DFT results

HSE06 predicts that CdCl2-type CoCl2 (+1.6% strain along [11-20], no Poisson relaxation) has a total magnetic moment per atom of 1.0 Bohr magnetons per atom.

LDA predicts that CsCl-type TiCo has a total magnetic moment per atom of 0.3 Bohr magnetons per atom.

r²SCAN predicts that Mn2PbSn2O8 (C2) has a total magnetic moment per atom of 0.3 Bohr magnetons per atom.

LDA predicts that La2FeAlO6 (P4/mmm) (under an applied pressure of 5 GPa) (remark: doubtful) has a total magnetic moment per atom of 0.3 Bohr magnetons per atom.